When an interstitial O atom in beta-silicon nitride (charge -1, spin 1/2, about Cs symmetry, nucleus: N with 3 Si at 1.72 to 1.79 Å, 2.18 Å from the atom with the most spin) is calculated with r²SCAN on HSE06 geometries (remark: this charge is never the stable one; in a test radical the isotropic part was over 25% off the all-electron value), the isotropic ¹⁴N hyperfine coupling a is 15.1 MHz and the axial ¹⁴N hyperfine coupling b (A∥ = a + 2b) is 11.7 MHz.